crystal & symmetry & method & ρa(300 K) [uOhm cm] & b-axis resistivity at room temperature [uOhm cm] & c-axis resistivity at room temperature [uOhm cm] \\
\hline
NdSb2 & No. 64 & DFT-r2SCAN & 21 & 36 & 450 \\